Simulation summary

* reaction Ni(tmeda)Cl* → NiCl* + tmeda* on Al-terminated NiAl(100), tmeda: tetramethylethylenediamine: rev-vdW-DF2 (remark: this method puts whole depositions too far uphill) ΔE of reaction with adsorbates at infinite separation 0.17 eV
* monoclinic zirconia (space group #14), cobalt substituting for zirconium (CoZr), spin-2 center in the -1 charge state, symmetry close to C1: PBEsol on HSE06 geometries integrated spin density summed over all Co sites 2.94 electrons, integrated spin density summed over all O sites 1.01 electrons, integrated spin density summed over all Zr sites 0.06 electrons
* interstitial O near the interface of amorphous Al2O3 on bixbyite In2O3(001), 0.4 Å into the amorphous Al2O3 from interface 2, bonded to 2 Al + 1 In at charge +2, bonded to 4 Al at charge -2: TASK (remark: one site in one model; shallow levels aren't counted; the defect moves or rebonds away from this site; its depth differs with its charge) energetically favored charge state for a Fermi energy at the top of the bixbyite In₂O₃ valence band 1 e, ground-state defect charge q for ε_F at the conduction-band minimum of In₂O₃ (bixbyite) -2 e
* polar orthorhombic (Pca21) HfO₂ with La on 6.25% of the cation sites and H on 3.12% of the anion sites, cell and ions relaxed to zero stress, single Hf₃₀La₂O₆₂H₂ SQS cell, single-domain state, 1 along the long axis, 3 along P measured from the fluorite phase: HSE06 (remark: not checked against measurements) piezoelectric charge coefficient (d33) -1.9 pm/V, piezoelectric charge coefficient (d31) -4.5 pm/V, piezoelectric charge coefficient (d32) -1.4 pm/V, piezoelectric charge coefficient (d15) -4.3 pm/V, piezoelectric charge coefficient (d24) 4.7 pm/V, clamped-film piezoelectric coefficient d33,f along c -3.53 pm/V
* hexagonal gallium nitride, indium-vacancy pair (InGa–VN), charge +3, atom: Ga with 3 N at 1.87 to 1.88 Å, 2.3 Å from the defect: HSE06 ΔSCF on r²SCAN geometries (remark: such values missed their lab check, which had only other elements) Ga 2p core-level shift relative to the perfect crystal 2.08 eV
* amorphous oxide of In and Ga in the atomic ratio 1:1, H atom (neighbours Ga at 1.64 Å (which has 4 O), In at 2.14 Å (5 O); nearest O at 2.49 and 2.56 Å) at an O vacancy with one H 3.2 Å away (charge 0; as H on metal; the missing O was bonded to 1 In and 2 Ga; the metals nearest to the vacant site are In at 1.6 Å, Ga at 2.0 Å, Ga at 2.7 Å, Ga at 3.5 Å and In at 3.7 Å): LAK on r²SCAN geometries (remark: a learned potential made the glass; this form is never the stable one in HSE06) spin-up minus spin-down s-electron count in the atomic PAW sphere 0.004 electrons
* non-crystalline In₂O₃, O atom (bonded to 3 In; 3.31 Å from the defect) at interstitial H (charge -1; as H on metal; nearest metals In at 1.9 Å, In at 2.8 Å, In at 2.8 Å, In at 3.1 Å and In at 3.5 Å): HSE06 on r²SCAN geometries (remark: such values missed their lab check; a learned potential made the glass; usually not the lowest form at this charge) ¹⁷O QCC (C_Q) 3.48 MHz
* amorphous InGaZnO4 with 6.9 OH per nm², band of the bend of OH bonded to Ga and In (the lower in wavenumber of 2 such; one mode per cell) at the reacting site after the step O-SiH2(NHtBu)* + H2O → O-SiH2(OH)* + tBuNH2 (earlier: SiH2(NHtBu)2 binds at O-H and loses NHtBu as tBuNH2), 1.2 nm² cell: rev-vdW-DF2 (remark: not checked against measurements; one small patch, and a learned potential made the glass; the product may have lower forms) integrated IR absorption intensity per cell, polarised along the surface normal 4.7 km/mol
* bare Ge(100), with buckled dimers (p(2×2)), reaction ZrCl4 → ZrCl3* + Cl* (dissociative adsorption), A = 1.28 nm² per surface cell: r²SCAN+rVV10 transition-state interatomic distance of the Zr–Ge bond made in the reaction 2.68 Å, transition-state interatomic distance of the Cl–Ge bond made in the reaction 2.23 Å, TS bond length of the Zr–Cl bond that is cleaved 3.73 Å, lower bound on ν_imag at the transition state 35 1/cm
* (101) surface of α-cristobalite SiO₂ with 4.9 Q³ silanols per nm², reaction O-B(OMe)2* + H2O → O-B(OH)(OMe)* + MeOH (co-reactant's ligand exchange; following O-H* + B(OMe)3 → O-B(OMe)2* + MeOH; the grafted B is bonded to one O of the surface), in-plane supercell area of 1.63 nm²: r²SCAN+rVV10 (remark: this method missed its lab check on barriers; a higher saddle may lie on the way) intrinsic activation energy (adsorbed state to transition state) 0.79 eV, energy of the activated complex with the isolated reactants taken as zero 0.02 eV, E_a,rev (from adsorbed products) 0.51 eV, overall activation energy (maximum energy increase from any state to any later state, including desorption) 1.09 eV
* ordered Mg₀.₁₂₅Zn₀.₈₇₅Se (space group #216), scandium substituting for zinc (ScZn), ordered compound, not a random alloy, Wyckoff site 4b, 4 × Se at d_avg = 2.47 Å: HSE06 shortest Sc–Se bond length, q = +1 2.56 Å, displacement of Sc from the lattice site in charge state +1 0.03 Å
* sphalerite-type cadmium telluride, chlorine substituting for tellurium (ClTe): r²SCAN+rVV10 with HSE06 band edges + a hydrogenic model with r²SCAN's band mass (remark: spin-orbit coupling matters here, and is left out; this method missed its lab check) donor level (0/+) above E_v 1.56 eV, donor level (0/+) below E_c 0.01 eV; vs measured: CdTe (F-43m): defect level below the conduction band = 27 meV (for Cl, donor, Cl on Te site, halogen-compensated semi-insulating, transient EBC drift mobility), defect level below the conduction band = 0.014 eV (for Cl, donor, Te site)